SG4 predicts that cubic SrSnO₃ in No. 221 (ε_biax = +1.5% in the (111) plane) has a calculated energy band gap of 1.04 eV. In experiments on unstrained SrSnO3 (Pnma), the band gap is 4.16 eV. DFT-HSE06 gives Zn₂SnGeAs₄ in No. 5 a calculated energy band gap of 0.89 eV.